Formula; Symmetry; System; Method; Remark; Result
ZrTaGe2; #25; same cell size and shape as TiTaGe2; PW91; -; "DOS within ~0.2 eV of E_F 0.461 states/eV per atom; mean Fermi speed 5.754 10⁵ m/s"
WMo2; #69; [100]–[001] shear strain: +3.6%; TPSS; -; "DOS within ~0.2 eV of E_F 0.559 states/eV per atom; mean Fermi speed 7.333 10⁵ m/s"
Ca2CdSb; #38; same cell size and shape as Ca2GaSb; DFT (PBEsol); -; "DOS within ~0.2 eV of E_F 0.277 states/eV per atom; mean Fermi speed 4.602 10⁵ m/s"
Ti2NbN3; I4/mmm; -1.2% biaxial strain in the (001) plane; DFT (PBE); -; DOS within ~0.2 eV of E_F 0.414 states/eV per atom
FeCoNiAl; #99; [100]–[001] shear strain: +3%; DFT (PBEsol); -; "DOS within ~0.2 eV of E_F 0.914 states/eV per atom; mean Fermi speed 2.296 10⁵ m/s; spin polarization around the Fermi energy -59.61 %; highest spin magnetic moment among all atomic sites 2.749 Bohr magnetons; E_strained − E_unstrained 3.998 meV per atom; shear stress τ 3.777 GPa"
Sc2WN2O2; #187; -; LAK; -; DOS within ~0.2 eV of E_F 0.327 states/eV per atom
V3Sb2; R-3m; +1% biaxial strain in the (0001) plane; DFT (PBEsol); -; DOS within ~0.2 eV of E_F 0.884 states/eV per atom
Pd; -; -; DFT-LDA; -; "DOS within ~0.2 eV of E_F 2.149 states/eV per atom; mean Fermi speed 2.970 10⁵ m/s"
Ta3W4Ag; #6; -; PW91; -; DOS within ~0.2 eV of E_F 0.721 states/eV per atom
AsTe; #225; -; DFT-LDA; doubtful; "DOS within ~0.2 eV of E_F 0.528 states/eV per atom; mean Fermi speed 14.91 10⁵ m/s"
TiNbCo2; #25; -; TPSS; -; "DOS within ~0.2 eV of E_F 0.945 states/eV per atom; mean Fermi speed 2.562 10⁵ m/s"
Sb2S2Te; #139; pressurized to 1.5 GPa; DFT (PBE); doubtful; DOS within ~0.2 eV of E_F 0.131 states/eV per atom
CoCu; P-6m2; -1% uniaxial strain along [11-20]; RPBE; -; "DOS within ~0.2 eV of E_F 0.923 states/eV per atom; mean Fermi speed 3.396 10⁵ m/s; spin polarization around the Fermi energy -64.62 %; highest spin magnetic moment among all atomic sites 1.656 Bohr magnetons; E_strained − E_unstrained 0.699 meV per atom; uniaxial stress (+ tensile, − compressive) -1.997 GPa"
Nb2S5; #139; -; SCAN; -; DOS within ~0.2 eV of E_F 0.405 states/eV per atom
YReFe2Si2; #65; -; SCAN; -; "DOS within ~0.2 eV of E_F 0.557 states/eV per atom; spin polarization around the Fermi energy -19.99 %; highest spin magnetic moment among all atomic sites 2.035 Bohr magnetons"
CuZr; Pm-3m; -; DFT (PBE); -; "DOS within ~0.2 eV of E_F 1.418 states/eV per atom; mean Fermi speed 2.832 10⁵ m/s"
LiAu2Sb2; #139; pressurized to 1.5 GPa; DFT (PBE); -; DOS within ~0.2 eV of E_F 0.310 states/eV per atom
Ni3Al4; #12; ε = +2% along [010], all other strain components zero; DFT (PBE); -; DOS within ~0.2 eV of E_F 0.507 states/eV per atom
TiNi2AuZn2; #99; (100) biaxial strain, ε_∥ = -2.4%, ε_⊥ = 0; WC; -; DOS within ~0.2 eV of E_F 0.703 states/eV per atom
Ta3Mo5; #47; ε_biax = +3% in the (010) plane; DFT (PBEsol); -; "DOS within ~0.2 eV of E_F 0.581 states/eV per atom; E_strained − E_unstrained 30.23 meV per atom; avg. in-plane stress (+ = tension) 9.798 GPa"
WC-type VN; -; -; PW91; doubtful; DOS within ~0.2 eV of E_F 0.155 states/eV per atom
CrGaF5; Immm; -; RPBE; -; "DOS within ~0.2 eV of E_F 0.149 states/eV per atom; spin polarization around the Fermi energy 100 %; highest spin magnetic moment among all atomic sites 3.742 Bohr magnetons"
hcp Ta; -; -; MS2; -; "DOS within ~0.2 eV of E_F 1.237 states/eV per atom; mean Fermi speed 4.839 10⁵ m/s"
LaCu2; #191; -; SCAN; -; "DOS within ~0.2 eV of E_F 0.586 states/eV per atom; mean Fermi speed 5.723 10⁵ m/s"
ZrRh; #221; -; DFT (PBE); doubtful; "DOS within ~0.2 eV of E_F 1.071 states/eV per atom; mean Fermi speed 4.706 10⁵ m/s"
IrNiGe2; #31; ε_biax = +0.5% in the (001) plane; DFT (PBE); doubtful; DOS within ~0.2 eV of E_F 0.198 states/eV per atom
SiSn; #119; -; revTPSS; -; "DOS within ~0.2 eV of E_F 0.396 states/eV per atom; mean Fermi speed 12.65 10⁵ m/s"
Pd2PtNi5; P4/mmm; on the lattice of Mn2PtNi5; DFT (PBEsol); -; "DOS within ~0.2 eV of E_F 1.515 states/eV per atom; spin polarization around the Fermi energy -67.91 %; highest spin magnetic moment among all atomic sites 0.734 Bohr magnetons"
Fe3SO6; #146; pressurized to 10 GPa; DFT (PBEsol); -; "DOS within ~0.2 eV of E_F 0.755 states/eV per atom; spin polarization around the Fermi energy -49.85 %; highest spin magnetic moment among all atomic sites 3.424 Bohr magnetons"
ZrWO4; #123; -; vdW-DF-cx; -; DOS within ~0.2 eV of E_F 0.603 states/eV per atom
TiPtPd2Si4; #6; same cell size and shape as TiPtNi2Si4; DFT (PBEsol); -; DOS within ~0.2 eV of E_F 0.417 states/eV per atom
WTaTe4; #187; -; DFT-LDA; -; DOS within ~0.2 eV of E_F 0.555 states/eV per atom